Formula & Space group & Case & experiment & Method & Remark & Result \\
\hline
tungsten triselenide & P4/ncc, tetragonal & -1% biaxial strain in the (001) plane & - & GFN1-xTB (tight binding) & doubtful: it relaxed to a cell whose proportions differ from the given one's by over 8% & volume 26.2 Å³/atom \\
MnGaBO₄ & Ccc2, orthorhombic & - & - & r2SCAN & - & net magnetic moment μ 0.00 μB per atom \\
lanthanum yttrium oxide & P3m1, trigonal & +1.2% biaxial strain in the (0001) plane & LaYO3 (Pnma): static permittivity 29 (film, La2O3 and Y2O3 combined 1:1) & PBE & - & ε_s 25.7 \\
silver thioarsenite & C2/c, monoclinic & - & - & LDA & - & hole effective mass m_h* harmonically averaged over directions 0.933 m_0 \\